1. VW (Cmmm), (010) surface, 8.8 Å film: PBEsol WF 4.90 eV
2. RuCo6 (C2/m), (100) surface, 11.7 Å film: PBEsol WF 4.56 eV